Computed values

At the a mean-field microkinetic model on rev-vdW-DF2 (worse than guessing on published processes) level, thermal ALD of Ru on Ru(0001) from Ru(acac)3, then chd (doses: 10 Pa for 2 s then 100 Pa for 10 s, with 5 s purges, acac: acetylacetonate, chd: 1,3-cyclohexadiene) (remark: this model missed its lab check; the model has no sink for the precursor's carbon, so any that stays limits growth; no growth of Ru, with solid C favoured; that may be false, as this functional puts deposition too far uphill) shows a net growth per cycle (GPC) of Ru at 200 °C of 0.00 atoms/nm², a net growth per cycle (GPC) of Ru at 300 °C of 0.00 atoms/nm² and a net growth per cycle (GPC) of Ru at 400 °C of 0.00 atoms/nm².